formula, system, method, remark, result
splitting of chemisorbed Al(C2H5)2F into adsorbed Al(C2H5)2 and a fluorine adatom on Al-terminated Al3Ti(110), -, optB88-vdW//rev-vdW-DF2, this method puts whole depositions too far uphill, reaction energy (each species adsorbed separately) 0.30 eV
the reaction SiCl(CH3)3* → Si(CH3)3* + Cl* on Mo(110), -, optB88-vdW//rev-vdW-DF2, not checked against measurements, reaction energy (each species adsorbed separately) -1.45 eV
splitting of chemisorbed HCHO into adsorbed HCO and a hydrogen adatom on Si-terminated NbSi2(10-12), -, RPBE//rev-vdW-DF2, not checked against measurements; the surface itself rearranges, reaction energy (each species adsorbed separately) 0.33 eV
the reaction CCC* → C2* + C* on Al-terminated Al3Ta(110), -, rev-vdW-DF2, not checked against measurements, reaction energy (each species adsorbed separately) 2.12 eV
hydrogenated amorphous silicon nitride (SiN:H) with 20% H (modelled as Si44N62H26), "reaction Si-H + HBr → Si-Br + H2 of one molecule with one Si-H bond, at one 1.48 Å bond picked for a low transition state, with the attacked Si bonded to H at 1.48, N at 1.72, N at 1.73 and N at 1.75 Å, and the leaving H to 1 Si", PBE0-D3(BJ) on r2SCAN+rVV10 geometries, the same calculation in r2SCAN+rVV10 missed its lab check on reaction energies; the glass is a bond-switching model, "reaction energy (from the free gas and the empty glass, with the by-product removed to the gas, negative if favourable) -0.92 eV"
amorphous HfO2 with 6.7 OH per nm², "reaction O-H* + Ru(EtCp)(dmpd) → O-Ru(dmpd)* + EtCpH (Ru(EtCp)(dmpd) = (2,4-dimethylpentadienyl)(ethylcyclopentadienyl)ruthenium), 1.19 nm² cell", r2SCAN+rVV10, not checked against measurements; one patch of a glass that a learned potential made, reaction energy (from the separated reactants to the adsorbed products) -0.12 eV; reaction energy (from the separated reactants to the separated products) 0.69 eV; desorption energy of the gaseous product 0.80 eV
Al3Sc(111) surface reaction H2O(ad) + O(ad) → 2 OH(ad) (Al/Sc termination), -, optB88-vdW//rev-vdW-DF2, not checked against measurements, reaction energy (each species adsorbed separately) -0.05 eV
"Al(C2H5)Cl2* dissociation to Al(C2H5)Cl* + Cl* on the (110) face of the γ phase of TiAl, Al-terminated", -, r2SCAN+rVV10//rev-vdW-DF2, this method puts whole depositions too far uphill; the slab's lower magnetic state isn't used, reaction energy (each species adsorbed separately) 0.23 eV
Ge(111) whose top-layer Ge atoms each carry one Br, "etch step (*Ge)2GeBr2 + HBr(g) → (*Ge)GeBr3 + *GeH (HBr breaking the Ge-Ge back bond; once the site has reacted with 1 Br2), A = 1.25 nm² per surface cell", HSE06-D3(BJ)//r2SCAN+rVV10, not checked against measurements; an adsorbed atom starts beneath the surface; includes the strain of a crowded layer; other bonds change too, reaction energy (from the separated reactants to the product) -1.37 eV
elementary step CH3CHCHC* + * → CH2CHCHC* + H* on W(110), -, rev-vdW-DF2, not checked against measurements, reaction energy (each species adsorbed separately) -0.67 eV
amorphous SiO2 surface with an OH density of 4.1 nm⁻², "reaction O-H* + MoO2Cl2 → O-MoO2Cl* + HCl at a full inhibitor layer of acetic acid (bound by AcOH + OH* → C2H3O2* + H2O; 3.4 per nm²), less one molecule per cell,, slab cell with a surface area of 1.45 nm²", rev-vdW-DF2//r2SCAN+rVV10, not checked against measurements; one patch of a glass that a learned potential made; the separated products may be too high; the slab has a lower form, reaction energy (from the separated reactants to the separated products) 0.13 eV
CH3C(C)C(C)CH2(ads) → CH2C(C)C(C)CH2(ads) + H(ads) on Ru(0001) at an O precoverage of 3.9 nm⁻², lateral cell area: 1.02 nm², r2SCAN+rVV10//rev-vdW-DF2, "not checked against measurements; the layer rearranges into a higher form than its reference, and a lower one may exist", reaction energy (each species adsorbed separately) 0.16 eV
"a-SiOₓ (x = 1.5, Si44O66 model)", "reaction Si-O + HF → Si-F + H-O of one molecule with one Si-O bond, single representative bond, d(Si–O) = 1.63 Å, ∠Si–O–Si = 146°, attacked Si bonded to 3 O + 1 Si, leaving O to 2 Si", PBE0-D3(BJ) on r2SCAN+rVV10 geometries, the same calculation in r2SCAN+rVV10 missed its lab check on reaction energies; the glass is a bond-switching model, "reaction energy (from the free gas and the empty glass, negative if favourable) 0.30 eV"
the reaction MoOBr4* → MoOBr3* + Br* on Mo/N-terminated β-Mo2N(001), -, optB88-vdW//rev-vdW-DF2, this method puts whole depositions too far uphill, reaction energy (each species adsorbed separately) -1.12 eV
bare TiN(100), "reaction MoO2Cl2 → MoO2Cl* + Cl* at a full inhibitor layer of pyridine (bound by pyridine → C5H4N* + ½ H2; 4.5 per nm²), 1.78 nm² cell", rev-vdW-DF2//r2SCAN+rVV10, not checked against measurements, reaction energy (from the separated reactants to the adsorbed products) -1.21 eV
the reaction IrCl3* + SiH3* → IrCl2* + SiH3Cl* on Ir(111), -, rev-vdW-DF2, this method puts whole depositions too far uphill; a bond is so stretched that an adsorbate may be little more than its pieces, reaction energy (each species adsorbed separately) 0.59 eV
decomposition of surface-bound CCCC to surface CCC and a C adatom on Si-terminated tetragonal MoSi2(112), -, optB88-vdW//rev-vdW-DF2, not checked against measurements; the surface itself rearranges, reaction energy (each species adsorbed separately) 0.28 eV
elementary step *SiI2OC(CH3)(CHC(CH3)(O)) → *SiIOC(CH3)(CHC(CH3)(O)) + *I over Ru/Si-terminated RuSi(110) (CsCl type), -, optB88-vdW//rev-vdW-DF2, not checked against measurements, reaction energy (each species adsorbed separately) -0.07 eV
SiIOC(CH3)(CHC(CH3)(O))* → SiOC(CH3)(CHC(CH3)(O))* + I* on the Si-terminated PtSi(011) surface (b < a < c), -, optB88-vdW//rev-vdW-DF2, not checked against measurements, reaction energy (each species adsorbed separately) 0.00 eV
clean Si(001)-2×1, "reaction SiH2Cl2(g) → SiHCl2* + H* (dissociative adsorption; SiHCl2 goes to the Ge atom and H to the Si atom) at neighbouring atoms of two dimers in one row (bare Si and bare Ge), 2.36 nm² cell", r2SCAN+rVV10, not checked against measurements; the path was followed in a higher electronic state, reaction energy (from the separated reactants to the product) -1.98 eV
the reaction SiH2N(C(CH3)(NCH3))(CH3)* → Me-amd* + SiH2* on Si-terminated NiSi2(111), "Me-amd: N,N'-dimethylacetamidinate", rev-vdW-DF2, not checked against measurements, reaction energy (each species adsorbed separately) 0.07 eV
the reaction WOF4* + SiH3* → WOF3* + SiH3F* on Si-terminated tetragonal WSi2(112), -, optB88-vdW//rev-vdW-DF2, this method puts whole depositions too far uphill, reaction energy (each species adsorbed separately) -1.13 eV
the reaction Al(acac)I* → AlI* + acac* on Al/Ni-terminated NiAl(110), acac: acetylacetonate, RPBE//rev-vdW-DF2, this method puts whole depositions too far uphill, reaction energy (each species adsorbed separately) 0.94 eV
otherwise clean 2×1-reconstructed Si(001) under an in-plane strain of +1.5%, "reaction SiH2* → SiH* + H* (decomposition of an adsorbed fragment; the group's H moves to a surface Si atom that is two bonds from its site) bridging the two atoms of one dimer (Si and Si), lateral cell area of 2.44 nm²", RPBE//r2SCAN+rVV10, not checked against measurements; the path was followed in a higher electronic state, reaction energy 0.17 eV
the reaction Ni(Me-amd)2* + H* → Ni(Me-amd)* + HMe-amd* on Ni/Si-terminated NiSi(111), "HMe-amd: N,N'-dimethylacetamidine, Me-amd: N,N'-dimethylacetamidinate", RPBE//rev-vdW-DF2, this method puts whole depositions too far uphill, reaction energy (each species adsorbed separately) -1.16 eV
the reaction Me-amd* + H2O* → HMe-amd* + OH* on Rh(111), "HMe-amd: N,N'-dimethylacetamidine, Me-amd: N,N'-dimethylacetamidinate", optB88-vdW//rev-vdW-DF2, not checked against measurements, reaction energy (each species adsorbed separately) 0.08 eV
CH3CO(ads) → CH3(ads) + CO(ads) on Ni(111), -, rev-vdW-DF2, not checked against measurements, reaction energy (each species adsorbed separately) -0.69 eV
the reaction Cu(C2H5)* → Cu(C2H4)* + H* on Cu(111), -, r2SCAN+rVV10//rev-vdW-DF2, this method puts whole depositions too far uphill, reaction energy (each species adsorbed separately) -0.29 eV
SiH2Cl* → SiH2* + Cl* on the Si-terminated C54-TiSi2(111) surface, -, r2SCAN+rVV10//rev-vdW-DF2, not checked against measurements, reaction energy (each species adsorbed separately) -0.04 eV
amorphous WO3 with 4.1 OH per nm² (a model of tungsten's native oxide), "reaction O-[C5H13O2Si]* + Hf(NMe2)4 → O-Hf(NMe2)3* + [C5H13O2Si]NMe2 (Hf(NMe2)4 = tetrakis(dimethylamido)hafnium) at a full inhibitor layer of trimethoxy(propyl)silane (bound by Si(nPr)(OMe)3 + H* → SiC5H13O2* + CH4O; 2.0 per nm²), less one molecule per cell,, 1.46 nm² cell", HSE06-D3(BJ)//r2SCAN+rVV10, not checked against measurements; one patch of a glass that a learned potential made, reaction energy (from the separated reactants to the adsorbed products) -0.41 eV
CH3CH2CH2* ⟶ CH3CH2CH* + H* at the Si-terminated (011) facet of IrSi (lattice constants b < a < c), -, RPBE//rev-vdW-DF2, not checked against measurements, reaction energy (each species adsorbed separately) 0.74 eV
elementary step COOH* + * → CO2* + H* on Co(0001), -, r2SCAN+rVV10//rev-vdW-DF2, not checked against measurements, reaction energy (each species adsorbed separately) -0.12 eV